Simulation summary

Crystal	Space group	Functional	Mean ε2 of the transitions between bands from 800 to 2500 nm	Mean absorption of a small sphere in water from 700 to 1350 nm [μm² per μm³]	Mean absorption of a small sphere in water from 400 to 700 nm [μm² per μm³]
SrNi2Al9	P6/mmm	r²SCAN	30.8	3.8	9.4
Sc$_2$PtGe	P2$_1$/m, no. 11	r²SCAN	32.2	4.3	17.7
Bi$_2$In$_2$Te$_5$	P$\bar{3}$m1, no. 164	r²SCAN	28.2	3.4	10.6
Cu$_5$Ge	P$\bar{6}$2m, no. 189	r²SCAN	34.3	2.94	20.9
KCuMnSe$_3$	P2$_1$/m, no. 11	r²SCAN	9.7	8.9	15.8
Mn$_2$Ni$_5$Ge	P4/mmm, no. 123	r²SCAN	37.8	5.1	15.7
YCo2B2	I4/mmm	r2SCAN+rVV10	22.6	6.5	19.7
Zr$_2$GeAs$_3$	P$\bar{4}$m2, no. 115	r²SCAN	24.3	5.1	10.3
NbPtGe	Pnma, no. 62	r²SCAN	29.1	4.3	11.8
Co$_2$Si$_3$	P$\bar{4}$c2, no. 116	r²SCAN	21.8	6.5	12.3
Nb$_2$Te	C2/m, no. 12	r²SCAN	34.9	3.8	12.1
ScNiSn	Pnma, no. 62	r²SCAN	20.8	6.7	15.7
TiTaMo	I4mm, no. 107	r²SCAN	40.6	5.0	11.5
PrRh6P4	P-6	r²SCAN	24.6	4.3	11.4
ScNi$_2$Al	Fm$\bar{3}$m, no. 225	r2SCAN+rVV10	27.0	7.5	20.1
AuZn$_2$	I4/mmm, no. 139	r²SCAN	36.1	1.7	14.9
PrPd3Sb2	C2/m	r²SCAN	34.4	6.7	18.9
Sr$_3$YIr$_8$	P$\bar{4}$m2, no. 115	r²SCAN	58.1	2.7	13.9
Sc$_2$AlSi$_2$	P4/mbm, no. 127	r2SCAN+rVV10	26.1	4.8	10.7
scandium nickel borocarbide	I4/mmm, no. 139	r²SCAN	19.1	5.45	16.9
MnCoGe	Pnma, no. 62	r²SCAN	29.4	4.1	15.2
ThCu$_6$Al$_6$	Immm, no. 71	r²SCAN	32.5	4.4	12.3
Pd$_5$Al$_3$	Pbam, no. 55	r²SCAN	51.8	4.5	22.1
Ta$_2$NiB$_2$	P4/mbm, no. 127	r²SCAN	29.8	5.9	11.4
Sc$_3$Sb$_2$Se	Immm, no. 71	r²SCAN	6.9	7.7	13.2
ErNi3Al9	R32	r²SCAN	18.4	4.1	8.8
Nd2InGa2	P4/mbm	r2SCAN+rVV10	32.2	5.1	13.4
Sr3In2	I4/mmm	r2SCAN+rVV10	25.7	6.8	38.5
Ta$_5$W$_2$	R$\bar{3}$m, no. 166	r²SCAN	37.2	5.5	14.0
ScHfSn	P4/nmm, no. 129	r²SCAN	23.9	5.2	17.4
CrB-type vanadium monoboride	Cmcm, no. 63	r²SCAN	40.6	4.5	12.5
Zr5MnSb2	I4/mcm	r²SCAN	41.1	5.4	16.5